Q: What does MACE-MPA-0 (machine-learned potential) give for SnMo3Se8 (space group Imm2) (remark: doubtful: it includes the strain energy of another functional's geometry)?
A: The ΔH$_f$ is -0.40 eV per atom.

Q: What does rev-vdW-DF2 give for Nb$_4$S$_3$Se$_3$Te$_2$ (space group P3m1, trigonal)?
A: The ΔH$_f$ is -0.86 eV per atom.

Task: estimate the rev-vdW-DF2 result for InFePI (space group P4mm).
Answer: ΔH$_f$ 0.12 eV per atom

Q: What does rev-vdW-DF2 give for Mo2STe3 (space group P-3m1)?
A: The ΔH$_f$ is -0.40 eV per atom.